First-principles data

OH-terminated α-cristobalite SiO<sub>2</sub>(101) with 4.9 single Si-OH groups per nm², band of the bend of CH bonded to two C and Ru (mixed with the C-C stretch of CH bonded to two C and Ru; the 2nd highest in wavenumber of 3 such; 3 modes per cell) at the reacting site before the step O-Ru(EtCp)* + N2H4 → O-Ru(NHNH2)* + EtCpH (earlier: Ru(EtCp)(dmpd) binds at O-H and loses dmpd as Hdmpd; dmpd = 2,4-dimethylpentadienyl), 1.6 nm² supercell
functional: r2SCAN+rVV10
remark: not checked against measurements
infrared intensity per cell for polarization perpendicular to the surface: 49 km/mol